Calculated properties

Compound & Symmetry & System & Theory & Remark & Result \\
\hline
IrPdGe2 & P2_1 & - & PET-OMat-S (machine-learned potential) & - & ΔHf -0.25 eV per atom \\
Ge3Si3N8 & C2 & -2.4% uniaxial strain along [001] & HSE06@PBE & - & theoretical energy band gap 4.66 eV \\
WFe22B6 & F-43m & - & GGA-PBE & - & ΔHf -0.19 eV per atom \\
GeSi2O6 & C222 & - & GGA-PBE & - & a 5.197 Å; b-axis lattice constant 9.141 Å; c lattice constant 5.725 Å; crystallographic density Dx 2.745 g/cc; mean nearest-neighbor separation 1.648 Å \\
TaNbO5 & Pm & - & GGA-PBEsol & - & theoretical energy band gap 1.76 eV \\
HfIn3N4 & Pm-3m & - & GGA-PBEsol & without LO-TO splitting & highest optical phonon frequency at Γ 471 cm-1 \\
DyNbS4 & I-4m2 & under 3 GPa & revTPSS & - & net spin moment 0.84 μB per atom \\
Ga3N2P & P3m1 & - & DFT-LDA & - & density of states within about 0.4 eV of the Fermi energy 0.052 states/eV per atom \\